DFT results

| formula | space group | case | functional | remark | result | experiment |
|---|---|---|---|---|---|---|
| BiVN2Br2 | No. 38 | - | PBE+D3(BJ) | doubtful | D(E) averaged from about 0.4 eV below to about 0.4 eV above EF 0.689 states/eV per atom | - |
| BaCaPd4P4 | No. 139 | - | PET-OMAD-S (machine-learned potential) | - | E_form -0.84 eV atom⁻¹ | - |
| WN | No. 12 | - | PBEsol | - | ρ 15.37 g/cm³; mean nearest-neighbor separation 2.065 Å; lattice constant a 4.084 Å; lattice parameter b 3.924 Å; c-axis lattice parameter 5.447 Å; β angle of the conventional unit cell 101.6 deg | WN (hexagonal, P-6m2): density 15940 kg/m³ |
| cubic LaAlO3 | - | -3% [110] uniaxial strain | PBE | doubtful | hole eff. mass (directional harmonic avg.) 0.928 m0 | - |